DFT results

Formula & System & Functional & Remark & Result \\
\hline
third stable intermediate on the aqueous H3PO4 pathway for Si-N bond breaking in Si(NHSiH3)(NH2)2-NH2 as a cluster model of silicon nitride & 3 further explicit waters, etchant at 1 mol/L, associative path; at this point: adduct & B3LYP-D4/C-PCM & - & r(Si–N_leaving) 1.758 Å; angle of the new bond relative to the bond to the leaving group 117 ° \\
hydroxylated α-Al2O3(1-102), with 4.1 terminal OH and 4.1 bridging OH per nm², after adsorbing 6.6 HCl per nm² & 1.22 nm² slab cell & r2SCAN+rVV10 & a rebuilt layer, which a real surface needn't reach; the starting surface has a lower form & Q_Bader (mean) of added Cl bound to 1 Al -0.81 e; d(Cl-Al), mean for added Cl bonded to 1 Al 2.181 Å \\